Simulation summary

Cd2HgS3 (cadmium mercury sulfide) (Cmc2_1, No. 36) | DFT (PBEsol) (remark: without LO-TO splitting) | top zone-centre optical mode 295 cm^-1
TiZnIn2 (P4/mmm) | WC | average DOS within approximately ±0.2 eV of the Fermi level 0.355 states/eV per atom | ν_VRH 0.252 | polycrystalline longitudinal elastic wave velocity v_l 4.748 km s⁻¹ | S-wave velocity of the polycrystalline material 2.734 km s⁻¹ | θ_D^el 343.1 K
chalcopyrite lithium indium ditelluride, biaxially strained by +0.8% in the (110) plane | PBEsol+D3(BJ) | energy relative to the unstrained structure 0.456 meV/atom | mean in-plane stress (negative in compression) 0.376 GPa
AuGaTe2 (gold gallium telluride) (I-42d, No. 122) | BEEF-vdW | ΔE_f -0.22 eV atom⁻¹